| crystal | method | remark | computed gap without tail states [eV] |
|---|---|---|---|
| amorphous As0.16Sb0.13Te0.114S0.596 | HSE06 | a learned potential made the glass; the network and its density may be an artifact of the potential | 2.147 |
| amorphous Si0.05Sb0.21Se0.74 | r2SCAN+D3 | a learned potential made the glass; the network and its density may be an artifact of the potential | 1.649 |